Simulation summary

According to r2SCAN meta-GGA, an O atom (neighbours Ga at 1.87 Å (which has 4 O), Ga at 1.88 Å (4 O), In at 2.20 Å (6 O)) in amorphous InGaZnO4 (cooled at 270 K/ps) (defect-free, quenched sample 2) (remark: not checked against measurements; a learned potential made the glass) has an O 1s binding energy shift without final-state effects, relative to the O average in the defect-free film of 0.07 eV.